First-principles data

With HSE06 hybrid DFT, we obtain for BaAuIn3 (space group I4mm) an E_f of -0.6 eV/atom. With optB88-vdW, we obtain for MgAu2F8 (space group C2/m) an E_f of -1.8 eV/atom. Calculations on RbScSnBr6 (space group P312) with DFT-LDA (remark: doubtful: it includes the strain energy of another functional's geometry) yield an E_f of -1.7 eV/atom. With r2SCAN meta-GGA, we obtain for LaPb2 (space group I4_1/amd) an E_f of -0.5 eV/atom. In experiments on LaPb2 (phase not stated), the formation enthalpy is -180.8 kJ/mol (direct isoperibol calorimetry). Calculations on ordered Ti0.75Hf0.25 (space group Amm2) with WC (remark: doubtful: it includes the strain energy of another functional's geometry) yield an E_f of 0.0 eV/atom. With r²SCAN+D3(BJ), we obtain for vanadyl arsenate (space group P4/nmm) an E_f of -1.9 eV/atom. Calculations on RhCu2In (space group P4/mmm) with TM yield an E_f of -0.2 eV/atom. Calculations on Zn2GeSiN4 (space group I-42m) with TM (remark: doubtful: it includes the strain energy of another functional's geometry) yield an E_f of -0.5 eV/atom. With r2SCAN meta-GGA, we obtain for Y4OS3 (space group Cmmm) an E_f of -2.4 eV/atom. Calculations on NbRhAl2 (space group P4/mmm) with DFT-LDA yield an E_f of -0.7 eV/atom. Calculations on silver aluminium telluride (space group P4_2/m) with PBEsol+D3(BJ) yield an E_f of -0.1 eV/atom. Calculations on Be2Cu (space group Fd-3m) with HSE06 hybrid DFT yield an E_f of -0.1 eV/atom.